a-InGaZnO4 at a low density of 5.53 g/cm³, O atom (bonded to 2 In and 1 Ga; 3.45 Å from the defect) at an O vacancy holding two H (charge 0; as two H on metals; the missing O was bonded to 4 In; nearest metals In at 2.1 Å, In at 2.3 Å, In at 2.3 Å, In at 2.5 Å and Zn at 3.5 Å) by HSE06 on r²SCAN geometries (remark: such values missed their lab check; a learned potential made the glass; the structure isn't a minimum in HSE06) -> ¹⁷O quadrupole coupling constant (C_Q) 5.42 MHz
AgMo6S8 Chevrel phase, at the r2SCAN equilibrium geometry by PBEsol + Boltzmann transport with a constant relaxation time (remark: the same calculation in r2SCAN missed its lab check on Hall coefficients for a constant mean free path) -> low-field ordinary Hall constant at 295 K for a field applied along the a direction (positive if hole-like) -1.70 ×10⁻¹⁰ m³/C, low-field ordinary RH (295 K, H ∥ c) -1.33 ×10⁻¹⁰ m³/C, orientation-averaged normal Hall coefficient at 295 K (low field, negative for n-type conduction) -1.57 ×10⁻¹⁰ m³/C
the reaction CH2CHCH* → CHCHCH* + H* on Al-terminated RuAl(100) by optB88-vdW//rev-vdW-DF2 (remark: not checked against measurements) -> reaction energy with each species adsorbed separately 0.03 eV
Si(100)-(2×1), with one Br on each dimer atom, etch step Br2(g) → Br (held as an anion, near the surface but with no covalent bond to it) + Br (on its neighbour Si and the site's own Si), with the surface's Si-Si (the named bond) parted (the first reaction of Br2 near the Si-Si back bond of (*Si)2SiBr2; once the site has reacted with 1 Br2), 1.18 nm² cell by r²SCAN+rVV10 (remark: not checked against measurements; includes the strain of a crowded layer; one ligand starts as a bridge to another atom) -> adsorption energy before reaction (negative if bound) -0.34 eV, reaction energy referenced to the separated reactants 0.82 eV